Task: estimate the r²SCAN+U result for the (010) face of Ni5GeO4(BO3)2 (space group Pnma).
Answer: γ_surf 1.46 J m-2

Q: What does r²SCAN+rVV10 give for the (10-10) face of thallium(I) hexafluoroarsenate (space group R-3)?
A: The γ_surf is 0.23 J m-2.

Q: What does r²SCAN+rVV10 give for the (001) face of stannite-type AZTS?
A: The γ_surf is 0.51 J m-2.

Task: estimate the r2SCAN meta-GGA result for the (100) face of LiSrSb (space group Pnma).
Answer: γ_surf 0.72 J m-2

Q: What does r2SCAN meta-GGA give for the (10-11) surface of YNbN2 (space group P63/mmc)?
A: The γ_surf is 2.28 J m-2.

Q: What does r2SCAN meta-GGA give for the (01-15) surface of Hf8C5 (space group R-3m)?
A: The γ_surf is 2.50 J m-2.

Q: What does r2SCAN meta-GGA give for the (010) face of Ho2Mg3Ni2 (space group Cmmm) (no spin)?
A: The γ_surf is 0.87 J m-2.

Q: What does r2SCAN meta-GGA give for the (100) face of thallium tetrafluoroaluminate (space group C2/c)?
A: The γ_surf is 0.21 J m-2.

Q: What does GGA-PBEsol give for the (102) face of SrCoGa4 (space group Pmma) (no spin)?
A: The γ_surf is 1.08 J m-2.

Q: What does r2SCAN meta-GGA give for the (110) surface of Cd3ZnO4 (space group Pmn21)?
A: The γ_surf is 0.98 J m-2.

Q: What does r2SCAN meta-GGA give for the (100) face of CaMg3O4 (space group Imm2)?
A: The γ_surf is 0.97 J m-2.

Task: estimate the r2SCAN meta-GGA result for the (110) face of TiTa2Mo (space group F-43m).
Answer: γ_surf 2.40 J m-2

Q: What does r2SCAN meta-GGA give for the (201) face of HfAu (space group P4/mmm)?
A: The γ_surf is 1.72 J m-2.

Task: estimate the GGA-PBEsol result for the (100) face of HfTi4N (space group C2/c).
Answer: γ_surf 2.19 J m-2

Q: What does r²SCAN+rVV10 give for the (001) surface of Au2S3 (space group Fdd2)?
A: The γ_surf is 0.23 J m-2.

Task: estimate the r2SCAN meta-GGA result for the (001) face of Sc4TiN5 (space group I4/m).
Answer: γ_surf 1.35 J m-2